compound  system  theory  remark  initial-state O 1s binding-energy shift (relative to its element's mean in the defect-free film) [eV]  initial-state O 1s binding-energy shift (relative to the same atom without the defect) [eV]
low-density non-crystalline InGaZnO$_4$ (mass density 5.53 g/cm³)  O atom (bonded to 1 In, 1 Ga and 1 Zn; to 1 Ga and 2 Zn without the defect; 3.98 Å from the defect) at interstitial H (charge +1; as a hydroxyl; nearest metals In at 2.6 Å, In at 2.6 Å, In at 2.7 Å, Ga at 2.8 Å and Ga at 2.8 Å)  DFT-r2SCAN  not checked against measurements; a learned potential made the glass; includes a lasting rearrangement of the glass; without the cell's charged background, about 0.2 eV higher per unit of positive charge; with the core hole its sign may differ  0.39  0.30